Simulation summary

## hydroxylated α-cristobalite SiO2(101) (single silanols, 4.9 OH/nm²), band of the torsion of NH2 bonded to Mo (mixed with the skeletal bend at Mo bonded to two Cl, N and two O; wag of NH2 bonded to Mo; one mode per cell) at the reacting site after the step O-MoOCl3* + NH3 → O-MoOCl2(NH2)* + HCl (earlier: MoOCl4 binds at O-H and loses Cl as HCl), cell area 1.6 nm²
DFT-PBEsol results
remark: not checked against measurements; the product may have lower forms; less sure, as it couples to atoms that were held; rough, from few k-points
in-plane IR intensity per cell (x + y): 71 km/mol